First-principles data

crystal & case & functional & remark & work function after adsorption [eV] \\
\hline
bare Ru(0001) & reacted B2H6 (split into B2H5 (on Ru) and H (on Ru)), coverage 0.99 per nm² & r2SCAN on r2SCAN+rVV10 geometries & other products may be lower & 4.83 \\